Calculated properties

When ScZrCo2 (Fm-3m) is calculated with DFT-r2SCAN, the μ_0M_s is 0.22 T and the spin polarization P at the Fermi energy is 50 %.
We ran DFT-r2SCAN on Sc2Zr4Ti (R3m) and found that its μ_0M_s is 0.033 T and its spin polarization P at the Fermi energy is -7 %.